{"formula": "ferroelectric orthorhombic HfO2", "case": "W at the Hf position, charge +1, spin 1/2, about C1 symmetry, nucleus: Hf with 7 O at 2.02 to 2.24 Å, 3.39 Å from the atom with the most spin", "xc": "r²SCAN on HSE06 geometries", "remark": "hardly checked against measurements for such a metal; the electron may be partly the host's own; the isotropic part lacks core polarization", "¹⁷⁷Hf Fermi contact hyperfine interaction [MHz]": 12.3, "dipolar ¹⁷⁷Hf hyperfine coupling constant T (A∥ = a_iso + 2T) [MHz]": 0.52}